Calculated properties

At the PBEsol on r2SCAN geometries level, cobalt impurity atoms dissolved in ZrN (space group Fm-3m) (chemical potentials bounded by the elemental phases or spontaneous vacancy formation, competing compounds not considered) (remark: the same calculation in r2SCAN missed its lab check) shows an activation energy for Zr-vacancy-mediated diffusion at equilibrium under Zr-rich conditions, referenced to the most stable site of 7.68 eV, an equilibrium activation energy for diffusion by the N vacancy mechanism, relative to its most stable site (Zr-rich limit) of 2.89 eV, an equilibrium activation energy for diffusion by the Zr vacancy mechanism, relative to its most stable site (N-rich limit) of 2.53 eV and an activation energy for N-vacancy-mediated diffusion at equilibrium under N-rich conditions, referenced to the most stable site of 9.63 eV.